Computed values

- Re (0001)–SrVO₃ (110) interface: r2SCAN+rVV10 (remark: the interface didn't stay intact) W_sep 1.80 J/m^2, min(W_sep, 2γ_metal) 1.80 J/m^2, contact angle θ 116 degrees, interfacial separation 1.29 Å
- La₂SiO₅ (010) with a LaSe (100) overlayer: r2SCAN+rVV10 (remark: this method failed a lab check: work of separation) W_sep 0.93 J/m^2
- Fd-3m TiW(110) [bcc (110)] on I41/amd HfSiO4(101): r2SCAN+rVV10 (remark: this method failed a lab check: work of separation) W_sep 1.93 J/m^2
- P63/mmc MoS2(0001) on I-42m Cu2HgSiTe4(103): r2SCAN+rVV10 W_sep 0.28 J/m^2, shortest interfacial contact distance 2.28 Å, interface dipole Δ -0.10 eV
- MgSe₂ (100) with an ε-GaSe (0001) overlayer: r2SCAN+rVV10 W_sep 0.22 J/m^2, shortest interfacial contact distance 3.34 Å, interface dipole Δ -0.12 eV
- AgAlS₂ (101) with a Ba₃P₄ (110) overlayer: r2SCAN+rVV10 W_sep 1.05 J/m^2, shortest interfacial contact distance 2.40 Å, interface dipole Δ -1.51 eV
- Fm-3m HfN(100) on Fm-3m BaO(100): r2SCAN+rVV10 (remark: this method failed a lab check: work of separation) W_sep 1.06 J/m^2
- TiCoSb (110) with a NiAl (110) overlayer: r2SCAN+rVV10 (remark: this method failed a lab check: work of separation) W_sep 3.49 J/m^2